Computed values

- AgGaP2SeS5 (P1, no. 1): rev-vdW-DF2 median energy of optical transitions 4.774 eV, ΔH_mix relative to AgGaP2S6 (C2) and AgGaP2Se6 (C2) 1.030 meV per atom